Computed values

pyrite-type PtSb2 [Pa-3], neutral Pt-on-Sb antisite, 24-atom cell, Sb-rich | r²SCAN+rVV10 (remark: doubtful: it includes the strain energy of another functional's geometry) | formation energy 3.44 eV
rutile SnO2 [P42/mnm], neutral Li interstitial, 24-atom cell, O-rich | LDA (remark: doubtful: it includes the strain energy of another functional's geometry) | formation energy -1.55 eV